Simulation summary

LDA predicts that AgHS (Aem2) (+0.75% biaxial strain in the (100) plane) (remark: doubtful: it relaxed to a cell whose proportions differ from the given one's by over 8%) has a lowest zone-center optical phonon frequency (negative if imaginary) of 53.15 cm^-1. HSE12s predicts that tetragonal BeMgCd2Te4 (P-42m, tetragonal) has a theoretical band-gap energy of 2.38 eV. PBEsol+DMFT gives tetragonal MnNi2Al3 (P4/mmm, tetragonal) a maximum long-time d-shell magnetic moment in the paramagnetic phase of 2.145 μ_B and a largest instantaneous d-shell magnetic moment of 2.690 μ_B. OFR2 gives Ir6Zn3ZrAl2 (Immm) (-1.5% biaxial strain in the (100) plane) a DOS within ~0.4 eV of EF of 0.235 states/eV per atom. PBEsol predicts that trigonal NaCaScF6 (P3, trigonal) (remark: without LO-TO splitting) has an ω_max(Γ) of 443 cm^-1. PBEsol gives cubic KBaSb (F-43m, cubic) (remark: doubtful) a hole conductivity effective mass (directional harmonic mean) of 1.048 m_e. AM05 predicts that tetragonal Zr4PdAg3 (P4/mmm, tetragonal) (remark: doubtful: it includes the strain energy of another functional's geometry) has an E_form of -0.18 eV atom⁻¹. HSE06 predicts that tetragonal Sc2Te (I4/mmm, tetragonal) (+3% biaxial strain in the (001) plane) has a DOS within ~0.2 eV of EF of 0.857 states/eV per atom, an energy difference ΔE with respect to the unstrained lattice of 16.80 meV per atom and an average of the two in-plane principal stresses (tension taken as positive) of 3.581 GPa. HSE06 gives AlB2-type zirconium boride (P6/mmm, hexagonal) (+2.25% shear strain between [11-20] and [1-100]) a DOS within ~0.2 eV of EF of 0.081 states/eV per atom, an energy difference ΔE with respect to the unstrained lattice of 4.501 meV per atom and a tangential stress of 6.338 GPa. HSE06 predicts that YRh3Al2 (P6/mmm) (remark: without LO-TO splitting) has an ω_max(Γ) of 418 cm^-1. vdW-DF3-opt2 gives monoclinic Hg5S4Se (Cm, monoclinic) (remark: doubtful: it includes the strain energy of another functional's geometry) an E_form of -0.17 eV atom⁻¹. r2SCAN+rVV10 predicts that monoclinic Ni2GeO6 (C2/m, monoclinic) has a mean bond length at the Ni site for 6-fold coordination of 1.863 angstrom. r2SCAN+D3(BJ)-ATM predicts that Li2InAlSe3S (Cm) has an average volume per atom of 23.2 Å³/atom. PBEsol predicts that monoclinic aluminum orthoniobate (C2/m, monoclinic) (remark: without LO-TO splitting) has an ω_max(Γ) of 928 cm^-1. PBEsol predicts that rhombohedral IrGe (R-3m, rhombohedral) has an elastic stiffness c13 of 138.3 GPa, an elastic stiffness c33 of 261.4 GPa, an elastic stiffness c44 of 61.72 GPa, an intraband plasma frequency ωp (isotropic average) of 6.282 eV, a ħω_p,ab of 7.151 eV and a c-axis Drude plasma frequency of 4.015 eV. PBEsol gives trigonal Sc2CH2 (P-3m1, trigonal) (+1% biaxial strain in the (0001) plane, other dimensions held) (remark: without LO-TO splitting) an ω_max(Γ) of 1126 cm^-1. PBEsol gives SrCu2 (I41/amd) an electron-phonon resistivity at 300 K of 12.3 μΩ cm. r2SCAN gives MgZnAl (Cmcm) a theoretical band-gap energy of 0.00 eV. PBEsol gives rhombohedral NaZr2BiTe2 (R-3m, rhombohedral) (at 1.5 GPa) a lowest zone-center optical phonon frequency (negative if imaginary) of 75.59 cm^-1. HSE06+D3 gives monoclinic AsSBr (P21/m, monoclinic) an average volume per atom of 26.2 Å³/atom. WC gives NaSc2BiO6 (R3) an electron effective mass of 0.66 m_e. SCAN predicts that Pb3Cd2SeTe4 (R-3m) has an average volume per atom of 30.5 Å³/atom. HSE06 gives YCuGa5 (P4/mmm) a lowest zone-center optical phonon frequency (negative if imaginary) of 69.97 cm^-1. LDA gives rhombohedral Al5P3BiSb (R3m, rhombohedral) (+1.8% shear strain between [1-100] and [0001]) a theoretical band-gap energy of 0.00 eV. LDA gives hexagonal CaAg2Ga3 (P6/mmm, hexagonal) a DOS within ~0.2 eV of EF of 0.260 states/eV per atom. PET-OMat-S+D3(BJ) (machine-learned potential) gives tetragonal Li2CdSiSe4 (I-4, tetragonal) a B0 of 39 GPa. PBEsol gives hexagonal Ca3NiAl3Si2 (P-62m, hexagonal) an average volume per atom of 19.1 Å³/atom. MACE-MPA-0 (machine-learned potential) predicts that CoNi3Mn2 (P3m1) has an E_form of 0.01 eV atom⁻¹. rVV10 predicts that trigonal WTiMoS6 (P3m1, trigonal) has an average volume per atom of 18.8 Å³/atom. HSE06 gives monoclinic Pb2SiGe5 (Cm, monoclinic) a theoretical band-gap energy of 0.00 eV. r2SCAN+rVV10 predicts that tetragonal CaHfPt2 (P4/mmm, tetragonal) has an average volume per atom of 19.7 Å³/atom. LDA gives trigonal In2SnSTe2 (P3m1, trigonal) (on the lattice of In2GeSTe2) a DOS within ~0.2 eV of EF of 0.501 states/eV per atom.